Calculated properties

At the SevenNet-0 (machine-learned potential) level, AgYS2 in P-421m shows a Voigt–Reuss–Hill shear modulus of 25.18 GPa, an E_Hill of 66.45 GPa, a C11 of 89.98 GPa, a C12 of 50.87 GPa, a C13 of 46.09 GPa and a C33 of 87.53 GPa. According to HSE06, a (110) slab of CoRuSc2 in Fm-3m (thickness t = 4.4 Å) has a N(E) within ~0.2 eV of EF of 0.556 states/eV per atom, a spin polarisation near the Fermi level of -33.88 % and a max. atomic spin moment ms of 1.832 Bohr magnetons. At the r²SCAN level, a neutral Mg interstitial (Mg_i) in spinel magnesium indium selenide (28 atoms/cell) shows a maximum atomic displacement in the host lattice of 1.991 angstrom. At the PBEsol level, a (001) slab of CaLiSb in Pnma (thickness t = 4.1 Å) shows an absorptance of the freestanding film at 589 nm of 4.548 % and an absorptance of the freestanding film at 193 nm of 5.273 %. According to PBEsol, neutral Fe on the Co site (FeCo) in Ni2CoFe in P4/mmm (32 atoms/cell) has a N(E) within ~0.4 eV of EF of 0.832 states/eV per atom, a spin polarisation near the Fermi level of -43.06 %, a net spin magnetisation per cell of 45.23 Bohr magnetons and a max. atomic spin moment ms of 2.727 Bohr magnetons. According to PBEsol, a (10-10) slab of discandium carbide in P-3m1 (thickness t = 11.4 Å) has a calculated band-gap energy of 0.00 eV. At the r²SCAN level, the (100) surface of BaMg2PtAu in I4mm (4.4 Å film) shows an electron work function of 2.83 eV. According to HSE06, Au3Mg4As in R-3m has a N(E) within ~0.2 eV of EF of 0.261 states/eV per atom. At the PET-OMAD-S (machine-learned potential) level, Al-site Cd (CdAl) in AlNb2C MAX phase (1/8 substitution) shows a substitution energy E_sub of 1.05 eV. According to PBEsol, InHgCuTe3 in Cm (remark: without LO-TO splitting) has a highest Γ-point phonon frequency of 182 cm⁻¹. At the LDA level, Ti5O9 in P-1 (remark: doubtful: it includes the strain energy of another functional's geometry) shows an E_form of -3.57 eV atom⁻¹. Measurements on it find a formation enthalpy of -3.1978 eV/atom (298 K). At the PBEsol+DMFT level, a (010) slab of Ni2CoSe4 in C2/m (thickness t = 5.4 Å) shows a calculated band-gap energy of 0.00 eV. According to HISS+SOC, a (100) slab of PdNb2 in Fmmm (thickness t = 7.2 Å) has an electron work function of 3.73 eV. At the EV93 level, a (11-20) slab of WTa2N3 in P-6m2 (thickness t = 8.7 Å) shows an electron work function of 4.11 eV. According to r²SCAN, the (10-10) surface of Sc3IrRh2Sn3 in P-62m (12.8 Å film) has an E_surf of 1.46 J/m². According to HISS, a (110) slab of CaSr3S4 in P4/mmm (thickness t = 8.8 Å) has a calculated direct band gap of 4.042 eV. At the PET-OMat-S (machine-learned potential) level, the (010) surface of Ba3In4Ge2 in C2/m (4.8 Å film) shows an E_surf of 0.49 J/m². According to LDA, C54 TiGe2 in Fddd has an E_form of -0.53 eV atom⁻¹. According to HSE06, the (0001) surface of Ca2RuZn6 in P-3m1 (11.6 Å film) has a N(E) within ~0.2 eV of EF of 0.422 states/eV per atom. At the HSE06 level, Se-site Cl (ClSe) (next to 6 Sn) in Sn4Pb2S3Se3 in P-3m1 (1/9 substitution) shows a calculated energy of the lowest unoccupied state relative to the highest occupied state of 0.000 eV. According to HSE12+SOC, a slab cut parallel to the (11-20) plane of InZnMg (slab thickness of about 9 Å) (remark: doubtful) has a N(E) within ~0.2 eV of EF of 0.399 states/eV per atom. At the rVV10 level, S-site P (PS) (next to 1 Zn) in In2Zn2S5 in R3m (1/20 substitution) (remark: doubtful: the moment doesn't fit the electron count, so bands are partly filled on this k-mesh) shows a net spin magnetisation per cell of 0.558 Bohr magnetons and a max. atomic spin moment ms of 0.139 Bohr magnetons. At the r²SCAN+SOC level, a (001) slab of IrZr2P in P21/m (thickness t = 14.1 Å) (remark: doubtful: it includes the strain energy of another functional's geometry) shows an E_surf of 1.87 J/m². At the r²SCAN+SOC level, a neutral Zr vacancy (next to 4 Hf and 8 Zr) in HfZr6In in P4/mmm (32-atom cell) shows a N(E) within ~0.4 eV of EF of 1.163 states/eV per atom.